Computed values

HSE12s+SOC gives the (110) surface of fluorite-type PtSn2 (Fm-3m) (4.6 Å film) (remark: doubtful) a work function Φ of 4.52 eV. DFT-LDA gives a neutral Al vacancy in a sheet of AlGeTe3 (40-atom cell) (remark: doubtful) a work function Φ of 5.55 eV. HSE06 hybrid DFT predicts that the tetragonal LaYBC2(100) surface (#107) (film thickness 5.6 Å) (remark: doubtful: the cell's symmetry or starting geometry may have kept it from a lower structure) has a work function Φ of 3.81 eV. r2SCAN meta-GGA gives the monoclinic Ge4C(110) surface (#12) (film thickness 3.6 Å) (remark: doubtful) a work function Φ of 4.78 eV. GGA-PBEsol gives the rhombohedral Sc4IrCu2In(11-20) surface (#166) (film thickness 9.3 Å) a work function Φ of 3.63 eV. r2SCAN meta-GGA gives the monoclinic Rh2Pt5(001) surface (#12) (film thickness 12.2 Å) a work function Φ of 5.31 eV. r2SCAN+rVV10 predicts that the tetragonal Ni5Cu(110) surface (#123) (film thickness 5.2 Å) has a work function Φ of 4.99 eV. r2SCAN+D3(BJ) gives an atomically thin sheet of hexagonal TaTe2 (#187) (number of layers: 1) a work function Φ of 5.01 eV. GGA-PBEsol gives the orthorhombic WNi2(110) surface (#71) (film thickness 10.6 Å) a work function Φ of 5.13 eV. r2SCAN+SOC predicts that the (110) surface of Sc5RhAu4 (P4/mmm) (4.7 Å film) has a work function Φ of 3.65 eV. r2SCAN+SOC predicts that the monoclinic Pd8AgGa2(110) surface (#12) (film thickness 3.8 Å) has a work function Φ of 4.85 eV. HISS predicts that the tetragonal Mn3Fe3Ni4(110) surface (#123) (film thickness 5.2 Å) has a work function Φ of 4.11 eV. DFT-LDA predicts that the (100) surface of YNiGe2 (Cmcm) (4.0 Å film) has a work function Φ of 4.13 eV. HSE06 hybrid DFT predicts that the MAX-phase V2CGe(11-20) surface (film thickness 7.4 Å) has a work function Φ of 4.06 eV. HSE06 hybrid DFT gives the hexagonal ordered YTe0.5Se0.5(11-20) surface (#194) (film thickness 4.1 Å) a work function Φ of 3.57 eV. TASK gives the rhombohedral Sc4Cu2ZnAl(11-20) surface (#166) (film thickness 11.6 Å) a work function Φ of 3.43 eV. r2SCAN+SOC gives the cubic Cs2BiF6(110) surface (#225) (film thickness 9.9 Å) a work function Φ of 5.76 eV. GAM gives the rhombohedral RhPd4(10-11) surface (#166) (film thickness 7.1 Å) a work function Φ of 4.75 eV. WC predicts that the (001) surface of Rh4InSn6 (I-42m) (14.5 Å film) has a work function Φ of 4.45 eV. DFT-LDA gives an atomically thin sheet of monoclinic WReS2Se2 (#8) (number of layers: 1) (remark: doubtful) a work function Φ of 4.40 eV. r2SCAN meta-GGA gives the monoclinic NiAuSn6(100) surface (#12) (film thickness 9.4 Å) a work function Φ of 4.27 eV. HSE06 hybrid DFT predicts that the (10-10) surface of Mo3Co3Al2 (R32) (6.0 Å film) has a work function Φ of 4.51 eV. HSE06 hybrid DFT predicts that a (001)-oriented film of Y5Ir2 (slab thickness of about 7 Å) has a work function Φ of 3.07 eV. r2SCAN-L gives a (100)-oriented film of CaPt2Ga2 (with a thickness of about 8 Å, orientation given in the ordered crystal's own axes) a work function Φ of 3.81 eV. vdW-DF3-opt2 gives the tetragonal Ba3SrCa2(110) surface (#123) (film thickness 13.2 Å) a work function Φ of 2.60 eV. GGA-PBEsol gives the orthorhombic MoPt2Ge3(110) surface (#26) (film thickness 10.1 Å) a work function Φ of 4.72 eV. r2SCAN meta-GGA predicts that the (100) surface of Hf8Sn (I4/mmm) (18.9 Å film) has a work function Φ of 3.53 eV. HSE06 hybrid DFT predicts that the tetragonal LaAu2Zn2(100) surface (#139) (film thickness 6.1 Å) has a work function Φ of 3.54 eV. HSE03 predicts that the orthorhombic Pd2Al(001) surface (#62) (film thickness 11.7 Å) has a work function Φ of 4.40 eV. DFT-LDA gives the (10-10) surface of BaMg2 (P63/mmc) (5.7 Å film) a work function Φ of 1.21 eV. GGA-PBEsol predicts that the tetragonal Pt4AuCu(110) surface (#123) (film thickness 3.9 Å) has a work function Φ of 5.68 eV. HSE06 hybrid DFT predicts that the rhombohedral Ti2CSb(11-20) surface (#166) (film thickness 8.0 Å) has a work function Φ of 4.00 eV.